Simulation summary

amorphous InGaZnO4, O atom (bonded to 2 In and 1 Ga; 1.51 Å from the defect) at an O vacancy holding two H (charge +2; as one H on metal and a hydroxyl; the missing O was bonded to 2 In and 1 Zn; nearest metals In at 2.0 Å, In at 2.3 Å, Zn at 2.7 Å, Ga at 3.4 Å and Ga at 3.6 Å) by HSE06 on r2SCAN geometries (remark: such values missed their lab check; a learned potential made the glass; the structure isn't a minimum in HSE06) → ¹⁷O quadrupolar coupling constant C_Q -3.15 MHz